First-principles data

We ran PBEsol on r2SCAN+rVV10 geometries on a polar o-phase (Pca21) ZrO2 (111) film with 6 layers of metal ions and vacuum on both sides (Si-doped in the outermost cation plane of the positive polar face, 1 Zr replaced per 1×2 cell of 92 Å², 2 OH⁻ per cell added to that face and 2 H⁺ to the negative face, polar axis c) (remark: the same calculation in r2SCAN+rVV10 missed its lab check; includes a lasting rearrangement of the host) and found that its segregation energy relative to the film center (negative = favorable) is -1.649 eV per Si.